Compound; Space group; Case; Functional; Remark; Result
elementary step CCCC(ads) → CCC(ads) + C(ads) on tetragonal WSi2(112) with Si termination; -; -; harmonic transition-state theory on rev-vdW-DF2; "this method missed its lab check on barriers; the surface itself rearranges; the barrier may be too low, as DFT didn't follow the whole path; the barrier may be far too high, as the path may not begin at the reactant's lowest pose"; "log10 of the forward rate constant in s⁻¹ at 200 °C -2.8; log10 of the forward rate constant in s⁻¹ at 300 °C 0.2; log10 of the forward rate constant in s⁻¹ at 400 °C 2.3; log10 of the backward rate constant in site⁻¹ s⁻¹ at 300 °C and unit coverages 1.8"
β-MoSi2; P6222; Sb on Si's site; HSE06 + a hydrogenic model with r2SCAN's band mass; "an unsure finite-size correction; this method missed its lab check"; "transition level ε(+/0) measured from the VBM 0.54 eV; transition level ε(+/0) measured down from the CBM 0.00 eV"
amorphous Si3N4 bearing fluorine and NH in a rearranged geometry; -; one impact of a neutral 25 eV Ar atom, incident along the normal, aimed at a point 0.1 Å from the highest Si atom, on a line that passes 0.69 Å from F 0.6 Å above the top and 0.10 Å from Si 0.8 Å below the top, slab at 0 K, depths below the host's highest atom, negative above it; r2SCAN molecular dynamics; "one trajectory, not a mean; a learned potential made the glass"; "potential energy change at 64.7 fs 16.36 eV; potential energy change at 102.2 fs 15.99 eV; potential energy change at 118.7 fs 14.05 eV; potential energy change at 135.2 fs 13.64 eV; potential energy change at 167.8 fs 13.00 eV; potential energy change at 209.2 fs 11.37 eV"
cubic W (tungsten); Im-3m, cubic; substitutional Os on the W site at the 1/2⟨111⟩ edge dislocation, 1/2⟨111⟩(110) slip system, dislocation line along ⟨112⟩, one defect every 7.7 Å along the dislocation; r2SCAN on PBEsol geometries; this method missed its lab check; segregation energy to the dislocation, sign chosen so that positive means attraction 1.18 eV